Simulation summary

| crystal | symmetry | method | room-temperature resistivity [μΩ cm] |
|---|---|---|---|
| CaZnAuAl | Cmc21 | r2SCAN | 19.1 |
| WTaMo4 | Cmmm | r2SCAN | 6.0 |
| CHf2S MAX phase | P63/mmc | PBEsol | 11.9 |
| AuLa2Si3 | P-6m2 | PBEsol | 49.0 |